Computed values

rhombohedral ordered ScIn<sub>0.5</sub>Ga<sub>0.5</sub>O<sub>3</sub> (R3), +2% (11-20) biaxial strain, out-of-plane dimension fixed by PBEsol => direction-averaged in-plane stress σ<sub>ip</sub> (positive for tension) 7.363 GPa
hexagonal tungsten mononitride (P6<sub>3</sub>mc), under biaxial strain of -3.6% in the (0001) plane by PET-MAD-S 1.6 (machine-learned potential) (remark: without LO-TO splitting) => ω<sub>max</sub>(Γ) 726 cm^-1
antimony telluride, 2D sheet by PBEsol => average in-plane Young's modulus of the sheet 58.65 N/m
trigonal ordered CuIn<sub>0.5</sub>Al<sub>0.5</sub>O<sub>2</sub> (P-3m1) by PBE => lowest optical phonon frequency at Γ (imaginary shown as negative) 50.64 cm^-1
tetragonal Na<sub>2</sub>Au (I4/mcm) by WC (remark: doubtful) => average DOS within approximately ±0.2 eV of the Fermi level 0.323 states/eV per atom
cubic lithium thioantimonate (P-43m) by PBE => K<sub>0</sub> 10 GPa
cubic perovskite lanthanum aluminate, under biaxial strain of -0.8% in the (001) plane by PBEsol+D3(BJ) => strain energy 1.865 meV per atom, direction-averaged in-plane stress σ<sub>ip</sub> (positive for tension) -3.624 GPa
monoclinic ordered Sn<sub>0.5</sub>Ge<sub>0.25</sub>Si<sub>0.25</sub>O<sub>2</sub> (P2/m) by PBE (remark: doubtful: it includes the strain energy of another functional's geometry) => E<sub>f</sub> -1.76 eV per atom
rhombohedral ZnPtF<sub>6</sub> (R-3), [11-20] axis strained uniaxially by +1% by WC (remark: doubtful) => CBM effective mass 3.31 m_e
rhombohedral CuGaOTe (R3m), 2 GPa by r²SCAN (remark: doubtful) => Fermi velocity averaged over the Fermi surface 6.037 10⁵ m/s
orthorhombic ordered Hf<sub>0.5</sub>Ti<sub>0.5</sub>O<sub>2</sub> (Pmmm), strained +2.25% in shear between [100] and [001] by PBEsol => computed direct band gap 1.908 eV
KScZr2O6 (Amm2) by PET-OMat-S (machine-learned potential) => volume 14.4 Å3/atom
tetragonal NbSiBi (P4/nmm) by r²SCAN => volume 19.6 Å3/atom
MgZnIn4O8 (F-43m), on the lattice of CdZnIn4O8 by vdW-DF-cx => computed band gap 1.22 eV
monoclinic ordered FeGa<sub>1.5</sub>Al<sub>1.5</sub> (P2/m), under biaxial strain of +1.5% in the (001) plane by PBE => computed band gap 0.32 eV
hexagonal AgCuAl<sub>2</sub> (P-6m2), under biaxial strain of -0.5% in the (0001) plane by EAM (force field) (remark: doubtful: it relaxed to a cell whose proportions differ from the given one's by over 8%; without LO-TO splitting) => ω<sub>max</sub>(Γ) 273 cm^-1
tetragonal Nd<sub>2</sub>MnIr<sub>3</sub>Si<sub>4</sub> (P-4m2) by PBE => E<sub>f</sub> -0.93 eV per atom
rhombohedral Cd<sub>4</sub>NiSe<sub>5</sub> (R3m), 2 GPa by PBEsol => volume 25.1 Å3/atom
cubic lead titanate (Pm-3m), starting from the Pm-3m structure by PBEsol => ΔE (vs. P4mm phase) 15.93 meV per atom
TaSiC2 (P63mc), at 9 GPa by r²SCAN => computed band gap 0.00 eV
monoclinic ordered AgCl<sub>0.25</sub>I<sub>0.75</sub> (Cm), 0.5 GPa by HSE06@PBE => computed direct band gap 2.261 eV
wurtzite-derived zinc silicon nitride, under biaxial strain of +1% in the (001) plane by PBEsol+D3 => computed band gap 3.47 eV
hexagonal ordered Hf<sub>0.5</sub>Zr<sub>0.5</sub>N (P-6m2), under biaxial strain of -2% in the (0001) plane by PBEsol => a 3.079 angstrom, lattice parameter c 5.470 angstrom, density 11.01 g/cc, average nearest-neighbor distance 2.236 angstrom, shortest Zr nearest-neighbour distance 2.257 angstrom, maximum distance from Zr to its first-shell neighbors 2.257 angstrom
hexagonal Au<sub>2</sub>CuSn<sub>3</sub> (P6<sub>3</sub>/mcm) by PET-MAD-S 1.6 (machine-learned potential) => lowest optical phonon frequency at Γ (imaginary shown as negative) 29.72 cm^-1